Crystal; Space group; Case; Method; Remark; Result
sapphire (Al2O3); -; O_i center, μ_tot(q = +2) = 2 μB, μ_tot(q = +1) = 1 μB; HSE06; "the same atoms are lower as another defect; the spin is unsure"; "transition level above valence band (+2/+1) 0.12 eV; transition level below conduction band (+2/+1) 8.00 eV"
amorphous In3GaZn2O8 with an amorphous Al2O3 overlayer; -; model's 13 In atoms bonded to six O in the amorphous In3GaZn2O8 in a stack; PBEsol on HSE06 geometries; "atoms' shifts narrowly missed their lab check; one small model of the interface"; "mean initial-state In 3d binding-energy shift (relative to the mean line inside the amorphous In3GaZn2O8) -0.09 eV; lowest initial-state In 3d binding-energy shift (relative to the mean line inside the amorphous In3GaZn2O8) -0.39 eV; highest initial-state In 3d binding-energy shift (relative to the mean line inside the amorphous In3GaZn2O8) 0.13 eV"
bare amorphous InGaZnO4; -; C atom (bonded to 2 H and C, and to Zn of the surface) of intact adsorbed GaEt3, coverage 0.86 per nm²; HSE06 ΔSCF on r2SCAN+rVV10 geometries; "its lab check passed, but had no case like this; one small patch, and a learned potential made the glass; partly dissociated, with a bond stretched by over 18%; at best metastable, as a reacted form is lower"; core-level C 1s binding energy (from the vacuum level of the adsorbate-free surface, calibrated to one measured line) 290.05 eV
bare Ru(0001); -; "reaction Ru(chd)(CO)3 → Ru(chd)(CO)2* + CO* (Ru(chd)(CO)3 = tricarbonyl(1,3-cyclohexadiene)ruthenium) at a full inhibitor layer of bis(dimethylamino)dimethylsilane (bound by SiMe2(NMe2)2 → SiC6H17N2* + ½ H2; 1.9 per nm²), 1.57 nm² cell"; r2SCAN+rVV10; the inhibitors move aside, over an unknown barrier; "reacting Ru-C distance at the transition state (shorter of two) 2.58 Å; reacting Ru-C distance at the transition state (longer of two) 3.00 Å"
reaction Rh(C2H4)2Cp(g) + SiHCl3(g) + 3/2 H2(g) → RhSi(s) + CpH(g) + 2 C2H4(g) + 3 HCl(g); -; -; rev-vdW-DF2; this method missed its lab check, putting depositions too far uphill; "electronic reaction energy 0.94 eV; reaction free energy with each gas at 1 bar (200 °C) -0.95 eV; reaction free energy with each gas at 1 bar (300 °C) -1.33 eV; reaction free energy with each gas at 1 bar (400 °C) -1.70 eV"
Sr3Ag2; R-3; r2SCAN structure; LAK + Boltzmann transport with a constant relaxation time; the same calculation in r2SCAN missed its lab check on Hall coefficients for a constant mean free path; "ordinary weak-field Hall coefficient at 295 K (negative if electron-like) (field along a) -5.47 ×10⁻¹⁰ m³/C; ordinary weak-field Hall coefficient at 295 K (negative if electron-like) (field along c) -6.75 ×10⁻¹⁰ m³/C; ordinary weak-field Hall coefficient at 295 K (negative if electron-like) (averaged over directions) -5.90 ×10⁻¹⁰ m³/C"
a-SiCN:H with 39 at.% H (modeled as Si36N22C28H54); -; reaction Si-CH3 + H2O → Si-OH + CH4 of one molecule with one Si-CH3 bond, for one representative 1.86 Å Si–C bond, attacked Si coordinated by 2 N and 2 C, leaving C by 3 H and 1 Si, at 110°, 110° and 113° to the breaking bond; r2SCAN on r2SCAN+rVV10 geometries; "barely checked against measurements; the glass is a bond-switching model; probably about 0.2 eV too low, to judge by coupled cluster on molecules"; "transition-state energy (relative to the free gas and the empty glass) 1.92 eV; activation barrier (from the molecule's lowest state beside the bond) 2.26 eV"
methylated amorphous SiO2 (a model of SiOCH), with 2.8 Si-CH3 and 1.4 OH per nm²; -; "reaction Ru(PhEt)(Et-chd) → Ru(PhEt)* + Et-chd (Ru(PhEt)(Et-chd) = (1-ethyl-1,4-cyclohexadiene)(ethylbenzene)ruthenium) at a full inhibitor layer of butylphosphonic acid (bound by BuPO3H2 + OH* → PC4H10O3* + H2O; 0.7 per nm²), 1.45 nm² cell"; HSE06-D3(BJ)//r2SCAN+rVV10; "not checked against measurements; one patch of a glass that a learned potential made; the slab may have a lower form"; reaction energy (from the separated reactants to the separated products) 3.17 eV
thermal ALD of Mo on Mo(110) from MoBr4, then (CH3)2NNH2; -; doses: 10 Pa for 2 s then 100 Pa for 10 s, with 5 s purges; a mean-field microkinetic model on optB88-vdW//rev-vdW-DF2 (worse than guessing on published processes); "this model missed its lab check; no growth of Mo, with solid C favoured; that may be false, as this functional puts deposition too far uphill"; net Mo growth per cycle (300 °C) 0.00 atoms/nm²
antifluorite Rh2P; -; cell and coordinates from the r²SCAN meta-GGA; HSE06; -; "ballistic conductance per area (across the (001) plane) 0.794 ×10¹⁵ S/m²; ballistic conductance per area (across the (110) plane) 0.765 ×10¹⁵ S/m²; ballistic conductance per area (across the (111) plane) 0.778 ×10¹⁵ S/m²"
gaseous vinyltrimethylsilane (SiMe3(vinyl)); -; Si atom (bonded to 4 C), isolated molecule; HSE06 ΔSCF on r2SCAN+rVV10 geometries; -; "core-level Si 2p3/2 binding energy (from the vacuum level, calibrated to one measured line) 105.76 eV; core-level Si 2p3/2 binding-energy shift (relative to Si bonded to 4 H in gaseous SiH4) -1.34 eV"
the gas-phase dissociation NiCl2(C2H4)⁺ (rearranged) → NiCl2⁺ + C2H4; -; -; ωB97M-V//ωB97X-D3(BJ); "not checked against measurements; a ground state's spin is unsure; spin-contaminated"; dissociation energy at 0 K 2.58 eV
Ge (Fd-3m) substitutionally doped with 1.4×10²¹ cm⁻³ B (3.12 at.%); -; periodic dopants in charge state q = 0, undoped lattice parameters from r2SCAN, w/o SOC, CB edge taken as E_c(L); r²SCAN; the same calculation in HSE06 missed its lab check; "rise of the absorption edge (undoped host with as many holes in jellium) 0.935 eV; optical effective mass (undoped host with as many holes in jellium) 0.318 m_e; unscreened plasma energy (undoped host with as many holes in jellium) 2.43 eV"
amorphous indium-gallium oxide (3:1 In:Ga); -; "Ga atom (with a share of the trapped electrons; neighbours O at 1.84, 1.90 and 1.99 Å; nearest metal In at 2.82 Å; 1.6 Å from the defect) at an O vacancy holding one H (charge -1; as H on metal; the missing O was bonded to 4 In; nearest metals Ga at 1.6 Å, In at 2.2 Å, In at 2.3 Å, In at 2.6 Å and In at 3.7 Å)"; r²SCAN; "not checked against measurements; a learned potential made the glass; it may ionize in a larger cell; metals trap two of the electrons, and in HSE06 such forms are almost never as stable as charge +1; without the cell's charged background, about 0.2 eV higher per unit of positive charge; with the core hole its sign may differ"; "initial-state Ga 1s binding-energy shift (relative to its element's mean in the defect-free film) 0.07 eV; initial-state Ga 1s binding-energy shift (relative to the same atom without the defect) 0.04 eV"
gaseous MgClI⁻; -; doublet, anion of: chloroiodomagnesium; ωB97X-D3(BJ); -; "harmonic wavenumber (mode 1 of 3 in ascending order) 82 cm-1; harmonic wavenumber (mode 2 of 3 in ascending order) 251 cm-1; harmonic wavenumber (mode 3 of 3 in ascending order) 389 cm-1"
aqueous cleavage of the Si-N bond of Si(OH)3-NH2 (a cluster model of silicon nitride) by NH2OH (by its O); -; microsolvated by 3 extra waters, 1 mol/L etchant, associative route; ωB97M-V/SMD//B3LYP-D4; "this method missed its lab check; in ωB97M-V/SMD it lies below a neighboring minimum, so is no barrier from that side"; Gibbs energy of the second transition state relative to the separated reactants (H transfer, 25 °C) 22.1 kJ/mol